copper in Fm-3m, no. 225, ordered alloy formed by replacing 1 out of every 16 Cu atoms with Rh, neutral Cu15Rh cell of symmetry Im-3m, in tension along [110], other stresses relaxed
functional: r2SCAN meta-GGA
lateral strain normal to both the tensile axis and [001] at 1% elongation: 0.1 %
lateral strain normal to both the tensile axis and [001] at 2.5% elongation: 0.4 %
lateral strain normal to both the tensile axis and [001] at 5% elongation: 0.9 %
lateral strain normal to both the tensile axis and [001] at 6.2% elongation: 1.3 %
lateral strain normal to both the tensile axis and [001] at 7.5% elongation: 1.7 %
lateral strain normal to both the tensile axis and [001] at 8.8% elongation: 2.2 %

otherwise clean Si(001)-(2×1) with all first-layer atoms being Ge, reaction GeCl3* → GeCl2* + Cl* (decomposition of an adsorbed fragment; the group's Cl moves to a surface Ge atom that is two bonds from its site, and its Ge atom bonds to a surface Ge atom that is two bonds from its site) at the two atoms of one dimer (Ge-GeCl3 and Ge-Cl), 2.36 nm² cell
functional: transition-state theory on rev-vdW-DF2//r2SCAN+rVV10
remark: r2SCAN+rVV10 missed its lab check on barriers; a state with two lone dangling bonds may have a lower, spin-polarized form; may be too high, as neighbouring dimers tilt alike at a saddle
log k (base 10, s⁻¹), 400 °C: 9.1
log k (base 10, s⁻¹), 600 °C: 10.0
log k (base 10, s⁻¹), 800 °C: 10.5
log k (base 10, s⁻¹), 1000 °C: 10.9

amorphous In-Ga-Zn oxide (In:Ga:Zn = 2:3:1), O atom (bonded to 1 In and 2 Ga at 1.83 to 2.13 Å) (the lower in coupling of 2 such), defect-free, quenched sample 7
functional: HSE06 on r2SCAN geometries
remark: such values missed their lab check; a learned potential made the glass
oxygen-17 quadrupolar coupling C_Q: 4.77 MHz

reaction iPr-amd* → CH3CH(CH3)NCCH3* + CH3CH(CH3)N* on Ni/Si-terminated NiSi(010) (axes b < a < c), iPr-amd: N,N'-diisopropylacetamidinate
functional: optB88-vdW//rev-vdW-DF2
remark: the same calculation in rev-vdW-DF2 missed its lab check
forward barrier Ea,fwd, referenced to the adsorbed reactant: 0.75 eV

a shorted capacitor of polar (Pca21) Hf0.5Zr0.5O2 (111) between Rh(111) electrodes, 6 cation planes thick, ordered alloy, fcc Rh strained to fit the film, abrupt single-domain model, polarization counted from cubic fluorite, with 1/2 N added for each outermost cation at its top interface, polarized away from the top interface
functional: LDA on r2SCAN+rVV10 geometries
remark: the same calculation in HSE06 missed its lab check
conduction-band offset from the electrode Fermi level (P away from the interface): 2.29 eV
electron SBH at the interface on the head side of the polarization vector: 1.85 eV
φBp at the interface where P points from the electrode into the film: 1.68 eV
p-type Schottky barrier with polarisation pointing towards the interface: 2.12 eV

Si–O bond cleavage in SiF3-OSi(OH)3 (a cluster model of SiO2) by F⁻ in aqueous solution, 1 further explicit water, etchant at 1 mol/L, associative path
functional: PBE0-D3(BJ)/SMD//B3LYP-D4
remark: this method missed its lab check; the change with temperature is unreliable; with so few waters the barrier may be far off
log10 of the Eyring rate constant per bond (s⁻¹) at 80 °C and 1 M etchant: 2.0

parallel bilayer of CdI2-type ZnBr2 on ZrS2 in AbC CaB stacking, sites lettered from the bottom, anions in capitals, strained to a common lattice
functional: HSE06-D3(BJ) on r2SCAN+rVV10 geometries
remark: not checked against measurements; sensitive to the layer spacing, which this method didn't relax
stacking energy relative to AbC AbC: 87.33 meV per unit cell

HfO2 in Pca21, W on Hf's site, net spin 2 μB at charge -2 and 1 μB at charge -3
functional: HISS
remark: one charge is never the lowest (negative U); such barriers missed their lab check, and real ones can be far lower
ΔEb for electron capture, q = -2 (classical, from potential energy curves along the configuration coordinate): 0.07 eV
Marcus-theory energy barrier to electron capture, initial charge -2: 0.03 eV